First-principles data

compound & symmetry & system & measured & method & remark & theoretical VBM–CBM gap [eV] \\
\hline
Ga4InAs5 & Imm2, orthorhombic & - & Ga0.8In0.2As (alloy, F-43m): band gap 1.13 eV (film, 300 K, direct; epitaxial single crystal on (100) GaAs, n = 1e17-1e18 cm-3, electroreflectance) & DFT (LDA) & doubtful: the gap is so narrow that the bands may be crossed or inverted & 0.05 \\
Ni2CdCa2 & Immm, orthorhombic & - & - & hybrid DFT (HSE06) & - & 0.00 \\
AlSc2N3 & Immm, orthorhombic & uniaxial [010] strain of +3.6%, laterally clamped & - & DD-RSH-CAM & - & 1.85 \\
Ag2BC2 & I4/mmm & on the lattice of Mg2BC2 & - & hybrid DFT (HSE06) & - & 0.00 \\
Ni3PdSi4 & Amm2, orthorhombic & +2% equibiaxial strain in (100), other strain components zero & - & HSE12s & - & 0.00 \\
Zn3PbTe2Se2 & Cmm2, orthorhombic & - & - & WC & - & 0.56 \\
NaLuPo2 & R-3m & +2.4% uniaxial strain along [11-20], other dimensions held & - & revTPSS & - & 1.05 \\
CuPt5 & Cmmm, orthorhombic & - & - & HISS+SOC & - & 0.00 \\